DFT results

According to r2SCAN-D4/SMD//B3LYP-D4, HF₂⁻-mediated Sn–O bond scission in the SnO₂ model cluster SnF₃-OSn(OH)₃ in water (3 further explicit waters, etchant at 1 mol/L, a path on which the metal first binds the new group) (remark: this method missed its lab check; includes the metal's uptake of water; the metal may hold too few waters; forms with a further bridge, which can be much lower, were left out) has a Gibbs free energy of the product complex relative to the separated reactants at 25 °C of -218.4 kJ/mol.